First-principles data

| Formula | Space group | System | Theory | Median free path ℓ of the phonons that carry heat [nm] | Median group speed of heat-conducting phonon modes [km/s] | Median lifetime of heat-carrying phonons [ps] |
|---|---|---|---|---|---|---|
| monoclinic Pt3Si | - | 300 K | r2SCAN meta-GGA | 8.5 | 1.6 | 5.2 |
| calcite-type MnCO3 | - | 600 K | r2SCAN+U | 6.5 | 3.1 | 1.8 |
| AgS2 | C2/m | 300 K | r2SCAN+rVV10 | 21 | 1.8 | 11 |
| Na2ZnSiO4 | Pc | at 300 K | r2SCAN meta-GGA | 54 | 3.3 | 14 |